Ag2AsS3(010) slab in Imm2, 17.1 Å thick / r2SCAN+D3(BJ)-ATM / density of states within about 0.2 eV of the Fermi energy: 0.345 states/eV per atom
Ba2SrMg in P4/mmm, (110) surface, 12.2 Å film / MS0 (remark: doubtful) / density of states within about 0.2 eV of the Fermi energy: 1.180 states/eV per atom
tetragonal Ba2CaReO6(100) slab, 11.8 Å thick / r2SCAN+SOC / density of states within about 0.2 eV of the Fermi energy: 0.526 states/eV per atom
Ca2Ni(100) slab in Cmcm, 8.3 Å thick / DFT (PBEsol) / density of states within about 0.2 eV of the Fermi energy: 0.859 states/eV per atom